crystal & symmetry & system & functional & DOS within ~0.2 eV of E$_{F}$ [states/eV per atom] \\
\hline
SrZn$_{2}$Ge$_{2}$ & P-3m1, trigonal & lattice fixed to that of SrSn$_{2}$Ge$_{2}$ & r2SCAN+D3(BJ) & 0.589 \\